{"compound": "amorphous SiO2 with 4.1 OH/nm²", "system": "reaction O-H* + Si(OH)(OtBu)3 → O-Si(OtBu)3* + H2O (Si(OH)(OtBu)3 = tris(tert-butoxy)(hydroxy)silane), in-plane cell area 1.45 nm², pressure of the gas 10 Pa", "method": "transition-state theory on HSE06-D3(BJ)//r²SCAN+rVV10", "remark": "r2SCAN+rVV10 missed its lab check on sticking probabilities; one patch of a glass that a learned potential made; the slab has a lower form; with estimated vibrations", "log10 of the net rate per site in s⁻¹ at 150 °C, for this reaction in the absence of competing ones": -7.8, "log10 of the net rate per site in s⁻¹ at 250 °C, for this reaction in the absence of competing ones": -4.7, "log10 of the net rate per site in s⁻¹ at 350 °C, for this reaction in the absence of competing ones": -4.4, "log10 of the net rate per site in s⁻¹ at 450 °C, for this reaction in the absence of competing ones": -4.2}